DFT results

Compound & Case & Method & Remark & Result \\
\hline
EtOH adsorbed on dried amorphous SiO2, with strained, exposed Si and 1.4 free OH per nm² & molecular adsorbate, areal density 0.69 nm⁻² & HSE06-D3//r2SCAN+rVV10 & the same calculation in r2SCAN+rVV10 missed its lab check; one small patch, and a learned potential made the glass; the surface is metastable, as it has a lower form & adsorption energy (negative if bound) -1.40 eV \\
bare W(110) as against amorphous SiO2 with 4.1 × 10¹⁴ OH/cm² & initial uptake of dimethylbis(methylcyclopentadienyl)hafnium after the inhibitor aniline (100 Pa; a full layer wherever it stays), precursor partial pressure 10 Pa & transition-state theory on r2SCAN+rVV10 (no better than guessing on published processes) & this method missed its lab check on sticking probabilities; first steps on ideal surfaces, not a film's selectivity; one patch of a glass that a learned potential made; the slab has a lower form; this approach missed its lab check on selectivity; uptake on W(110) is rough & log10 of the uptake rate on W(110) over that on SiO2 (150 °C) -0.5; log10 of the uptake rate on W(110) over that on SiO2 (250 °C) -0.6; log10 of the uptake rate on W(110) over that on SiO2 (350 °C) -0.6 \\
F_O defect in a-In-Zn-O (In/Zn = 1/3) & at an O site with original bond lengths of 1.95, 1.99 and 2.04 Å (Zn–O) and 2.08 Å (In–O) & DFT (r2SCAN) & a learned potential made the glass; not checked against measurements; one site in one model; may include the glass's own relaxation; the ion has left its site, so it's more like an interstitial near a neutral vacancy; in a larger cell the conduction band may take its electrons & transition level below conduction band (+1/-1) -0.82 eV \\
the reaction Ru(cymene)(chd)(g) + 5/2 CH3OH(g) → Ru(s) + 8 C2H4(g) + 5/2 CO(g) & chd: 1,3-cyclohexadiene, cymene: p-cymene & r2SCAN+rVV10//rev-vdW-DF2 & this method missed its lab check, putting depositions too far uphill & electronic reaction energy 7.54 eV; reaction free energy with each gas at 1 bar (200 °C) 1.22 eV; reaction free energy with each gas at 1 bar (300 °C) 0.06 eV; reaction free energy with each gas at 1 bar (400 °C) -1.10 eV \\
adsorbed CF3C(O)CC(O)CF2O on Cu(111) & - & r2SCAN+rVV10//rev-vdW-DF2 & the same calculation in rev-vdW-DF2 missed its lab check & formation energy (against H2O(g), CH4(g), HF(g) and H2(g)) 10.44 eV \\
amorphous 4:1:1 indium-gallium-zinc oxide & O atom (bonded to 3 In; 2.54 Å from the defect) at an O vacancy holding one H (charge -1; as H on metal; the missing O was bonded to 2 In and 2 Ga; nearest metals Ga at 1.8 Å, Ga at 2.2 Å, In at 2.3 Å, In at 2.3 Å and Ga at 3.4 Å) & LAK on r2SCAN geometries & such values missed their lab check; a learned potential made the glass; the structure isn't a minimum in HSE06; it may ionize in a larger cell; metals trap two of the electrons, and in HSE06 such forms are almost never as stable as charge +1 & quadrupole coupling C_Q of ¹⁷O 4.41 MHz \\
gaseous AlH(OMe)2 & name: hydridodimethoxoaluminium & PBE0-D3(BJ)//ωB97X-D3(BJ) & not checked against measurements; the ion is at best metastable & adiabatic electron affinity 0.15 eV; anion vertical detachment energy 1.09 eV \\
NH2/NH-terminated amorphous Si3N4 (4.3 NH2/nm², 4.3 NH/nm²) & tetrakis(dimethylamido)hafnium adsorbed on a full inhibitor layer of dichlorodimethylsilane (bound by SiMe2Cl2 + H* → SiC2H6Cl* + HCl; 2.6 per nm²), surface cell area 1.16 nm² & r2SCAN+rVV10 & not checked against measurements; one patch of a glass that a learned potential made; the slab has a lower form & molecular adsorption energy (negative if bound) -0.77 eV \\